Q: What does MACE-MPA-0 (machine-learned potential) give for a neutral N vacancy (next to 3 In, 1 Sc and 2 Y) in YSc2In2N5 (C2/m) (30-atom cell, from the pure elements)?
A: The formation energy is 2.00 eV.

Q: What does GGA-PBE give for neutral Ga on the Al site in ordered Ga1.5Al0.5O3 (R3) (40-atom cell, chemical potentials of the pure elements)?
A: The formation energy is 3.04 eV.

Q: What does DFT-LDA give for a neutral Sn vacancy in KSnP (P63mc) (24-atom cell, from the pure elements) (remark: doubtful: it includes the strain energy of another functional's geometry)?
A: The formation energy is 2.85 eV.

Task: estimate the GGA-PBEsol result for a neutral As vacancy defect (site 2 of 2) in Ga3PAs2 (P3m1) (+0.5% equibiaxial strain in (0001) ∥ cubic {111}, supercell size: 24 atoms, pure elemental reservoirs) (remark: doubtful: it includes the strain energy of another functional's geometry).
Answer: formation energy 3.16 eV

Q: What does r2SCAN meta-GGA give for a neutral As vacancy defect (site 6 of 6) in InAl5As6 (P1) (24-atom cell, chemical potentials of the pure elements)?
A: The formation energy is 4.26 eV.

Q: What does GGA-PBEsol give for a neutral In interstitial in In4GaP5 (Cm) (30-atom cell, from the pure elements)?
A: The formation energy is 2.67 eV.

Task: estimate the r2SCAN meta-GGA result for a neutral Zn vacancy defect in ordered Mg0.5Zn0.5O (R3m) (28-atom cell, chemical potentials of the pure elements).
Answer: formation energy 6.45 eV

Q: What does r2SCAN meta-GGA give for a neutral As vacancy defect (site 2 of 6) in ordered Ga0.5Al0.5As (Cm) (36-atom cell, chemical potentials of the pure elements)?
A: The formation energy is 4.26 eV.

Q: What does r2SCAN meta-GGA give for a neutral Zr vacancy in AlB2-type ZrB2 (P6/mmm) (24-atom cell, B-rich)?
A: The formation energy is 2.66 eV.

Q: What does optB88-vdW give for a neutral O vacancy defect (4-fold site) in ZrO2 (Pca21) (supercell of 24 atoms, under zirconium-rich conditions) (remark: doubtful: it includes the strain energy of another functional's geometry)?
A: The formation energy is 0.67 eV.

Q: What does PET-OMAD-S (machine-learned potential) give for a neutral Te vacancy in MoSeTe (P-6m2) (24-atom cell, from the pure elements) (remark: doubtful: it includes the strain energy of another functional's geometry)?
A: The formation energy is 2.49 eV.

Q: What does GGA-PBE give for a neutral Sn vacancy in CdSnO3 (C2/m) (30-atom cell, from the pure elements) (remark: doubtful: it includes the strain energy of another functional's geometry)?
A: The formation energy is 9.76 eV.

Q: What does PET-OMat-S (machine-learned potential) give for a neutral Cu vacancy defect in ZrCuSiAs (P4/nmm) (32-atom cell, chemical potentials of the pure elements)?
A: The formation energy is 0.13 eV.

Task: estimate the r2SCAN meta-GGA result for neutral interstitial Si in ordered Si2.5Ge0.5N4 (Pm) (28-atom cell, chemical potentials of the pure elements).
Answer: formation energy 6.63 eV

Task: estimate the PET-MAD-S 1.6 (machine-learned potential) result for a neutral Sn vacancy (site 1 of 2) in Sn (P63/mmc) (32-atom cell, from the pure elements).
Answer: formation energy 2.03 eV

Q: What does PET-OMat-S (machine-learned potential) give for neutral Te on the Ge site in Sn2GeSTe2 (P3m1) (24-atom cell, chemical potentials of the pure elements)?
A: The formation energy is 0.99 eV.

Task: estimate the r2SCAN meta-GGA result for neutral H in an interstitial position in Sc2In2AlN5 (R3m) (40-atom cell, chemical potentials of the pure elements).
Answer: formation energy 2.29 eV

Q: What does r²SCAN+D3(BJ)-ATM give for a neutral O vacancy (next to 3 Al) in In2ScAlO6 (P-6m2) (40-atom cell, from the pure elements)?
A: The formation energy is 6.63 eV.

Q: What does GGA-PBEsol give for neutral Co on the Al site in CoAl (R-3m) (supercell of 32 atoms, under cobalt-rich conditions)?
A: The formation energy is 0.08 eV.

Task: estimate the GGA-PBEsol result for neutral Sn on the In site in Nb6InSn (Pm-3) (32-atom cell, chemical potentials of the pure elements).
Answer: formation energy -0.80 eV

Q: What does SevenNet-l3i5 (machine-learned potential) give for neutral Sc on the In site (site 2 of 2) in Sc4In3N7 (C2/m) (28-atom cell, chemical potentials of the pure elements)?
A: The formation energy is -4.48 eV.

Task: estimate the GGA-PBEsol result for a neutral Ti vacancy defect in HfTiNb2N4 (Pmm2) (32-atom cell, chemical potentials of the pure elements).
Answer: formation energy 4.17 eV

Task: estimate the SevenNet-l3i5 (machine-learned potential) result for a neutral O vacancy defect (site 1 of 2) in SrPbGe2O6 (P4/mmm) (30-atom cell, chemical potentials of the pure elements).
Answer: formation energy 3.16 eV

Task: estimate the GGA-PBEsol result for a neutral Ga vacancy defect (next to 2 As and 2 Bi) in Ga3AsBi2 (Cm) (30-atom cell, chemical potentials of the pure elements).
Answer: formation energy 1.60 eV